Calculated properties

[PBEsol on HSE06 geometries] 4H-CSi, Zn replacing Si, 4H polytype, charge -1, spin 1/2, on the hexagonal site of Si, about Cs symmetry, nucleus: C with 3 Si at 1.85 to 1.86 Å and 1 Zn at 2.17 Å, with the most spin (remark: a mean over unlike nuclei or directions): isotropic ¹³C hyperfine coupling a = 31.4 MHz, axial ¹³C hyperfine coupling b (A∥ = a + 2b) = 32.5 MHz, net spin on the atom (in its Voronoi cell) = 0.348 electrons
[r2SCAN on HSE06 geometries] cubic diamond (C), Al at a substitutional site, charge 0, spin 1/2, about C3v symmetry, nucleus: C with 4 C at 1.52 to 1.56 Å, 4.17 Å from the atom with the most spin, mean of 3 alike (remark: in a test radical the isotropic part was over 25% off the all-electron value): isotropic ¹³C hyperfine coupling a = 1.47 MHz, axial ¹³C hyperfine coupling b (A∥ = a + 2b) = 2.08 MHz